First-principles data

We ran r2SCAN+rVV10 on CdSbO2Br [P21/m] and found that its energy of formation is -1.34 eV/atom. When LiPdH [No. 123] is calculated with r²SCAN, the volume is 10.0 Å³/atom. We ran HSE06 on CsCd4Sb2I3 [P-4m2] and found that its calculated band gap is 1.61 eV. We ran HSE06 on CaCl2 [No. 137] and found that its calculated band gap is 6.32 eV. Experiment gives CaCl2 (Pnnm) a band gap of 10.5 eV (single crystal, XPS and quantum yield). We ran r²SCAN on Ba2ZrSi2O8 [No. 147] and found that its net moment is 0.00 μB/atom. We ran r²SCAN on CoNi2ZnN [No. 123] and found that its volume is 10.4 Å³/atom. When Li2TiO3 [Imm2] (temperature: 300) is calculated with GGA-PBEsol, the lattice thermal conductivity in its best direction at 300 K by the Boltzmann equation in PBEsol is 13.15 W/(m K), the mean lattice thermal conductivity with one isotope of each element at 300 K by the Boltzmann equation in PBEsol is 9.44 W/(m K), the share of the heat-carrying phonons' scattering that is by four-phonon collisions at 300 K by the Boltzmann equation in PBEsol is 13 % and the free path beyond which half of the heat is carried at 300 K by the Boltzmann equation in PBEsol is 19.0 nm. When BaMg4Pt [No. 63] is calculated with r2SCAN+rVV10, the width of the hyperbolic range of photon energy is 0.00 eV, the chroma C* is 6, the lightness L* is 86, the redness a* is -1, the yellowness b* is 6 and the least plasma energy over polarisations is 3.19 eV. When ilmenite-type ZnSnO3 is calculated with r²SCAN, the mean electron mass is 0.23 m_e. When zircon-type NdVO4 is calculated with r²SCAN (remark: 4f moments left out), the net moment is 0.00 μB/atom. We ran r²SCAN on Heusler LiPd2Ga [No. 225] and found that its width of the hyperbolic range of photon energy is 0.00 eV, its chroma C* is 10, its lightness L* is 80, its redness a* is 4, its yellowness b* is 9 and its least plasma energy over polarisations is 6.98 eV. We ran r²SCAN on LiMgRhSn [No. 216] and found that its net moment is 0.00 μB/atom.